crystal & system & method & remark & binding energy of the Mo 3d5/2 photoemission line (zero at the Fermi level, calibrated using one measured line) [eV] & XPS chemical shift of Mo 3d5/2 from the substrate component [eV] \\
\hline
Mo(110) surface with a 1/2 ML (2×1) oxygen overlayer in threefold sites & surface Mo atom (bonded to O and 10 Mo, and to Cl of the adsorbate; 1.1 Å below the adsorbate-free surface's top heavy atom; one of 2 alike) beside the adsorbed product of the step MoO2Cl2 → MoO2Cl* + Cl*, adsorbed at a surface density of 0.89 × 10¹⁴ per cm² & RPBE ΔSCF on r2SCAN+rVV10 geometries & its lab check passed, but had no case like this; the product may have lower forms & 228.04 & 0.15 \\